DFT results

overall ALD reaction RuO4(g) + 4 HCOOH(g) → Ru(s) + 4 CO2(g) + 4 H2O(g) by CCSD(T) with measured sublimation enthalpies => ΔH(298 K) of reaction -8.52 eV
the reaction 2 Co(Me-amd)2(g) + SiH2Cl2(g) → Co2Si(s) + 2 HMe-amd(g) + 2 CH3NCNCH3(g) + C2H4(g) + 2 HCl(g), HMe-amd: N,N'-dimethylacetamidine, Me-amd: N,N'-dimethylacetamidinate by ωB97M-V with measured sublimation enthalpies and rev-vdW-DF2's formation energy of the solid (remark: this method missed its lab check) => ΔH(298 K) of reaction 1.09 eV